Formula  Symmetry  Method  Remark  Formation energy [eV per atom]  expt.
Hg5MgSSe5  Cm, monoclinic  WC  doubtful: it includes the strain energy of another functional's geometry  -0.33  -
InNb2C MAX phase  P63/mmc, hexagonal  LDA  -  -0.55  -
FeRhNi  I4mm  SevenNet-l3i5 (machine-learned potential)  doubtful: it relaxed to a cell whose proportions differ from the given one's by over 8%  -0.05  -
ordered AlP0.6Sb0.4  I-4m2, tetragonal  WC  doubtful: it includes the strain energy of another functional's geometry  -0.36  -
Al2AuPt  Fm-3m, cubic  MS2  doubtful: it includes the strain energy of another functional's geometry  -0.63  -
Zr2CB  P4mm  HSE  doubtful: it includes the strain energy of another functional's geometry  -0.69  -
SrAg2GaSn  Imm2  GGA-PBEsol  -  -0.36  -
Pb6S5  C2/m  r2SCAN+SOC  -  -0.43  -
Cu3Si  Cmmm  r2SCAN+SOC  -  0.02  Cu3Si (phase not stated): formation enthalpy = -13.6 kJ/mol
ordered GaAs0.2Sb0.8  R3m, rhombohedral  r2SCAN+SOC  -  -0.26  -
V2BaP2  I4/mmm, tetragonal  GGA-PBEsol  -  -0.90  -
AlCuTa  I4mm, tetragonal  r²SCAN  -  -0.21  -